First-principles data

formula; case; method; remark; result
clean TiN(100) surface; "reaction MoCl5 → MoCl4* + Cl* at a full inhibitor layer of isopropanol (bound by iPrOH → C3H7O* + ½ H2; 5.0 per nm²), 10 Pa gas pressure, 1.78 nm² cell"; transition-state theory on r2SCAN+rVV10; "not checked against measurements; a product has no bond to the surface, and might desorb; each molecule is taken to wait as the bound ion; from a constrained structure, not a true saddle; with estimated vibrations"; log10 of the back-reaction rate constant in s⁻¹ at 400 °C 10.0
bare Mo(110); "reaction Mo(cht)(CO)3 → Mo(cht)(CO)2* + CO* (Mo(cht)(CO)3 = tricarbonyl(cycloheptatriene)molybdenum) at a full inhibitor layer of acetic acid (bound by AcOH → C2H3O* + O* + ½ H2; 3.9 per nm²), 1.54 nm² cell, gas at 10 Pa"; transition-state theory on r2SCAN+rVV10; "not checked against measurements; a spectator ligand has slipped on or left its metal; a structure isn't fully relaxed; from a constrained structure, not a true saddle; the top may be a constrained point on the way into the layer; with estimated vibrations"; log10 of the back-reaction rate constant in s⁻¹ at 250 °C 2.5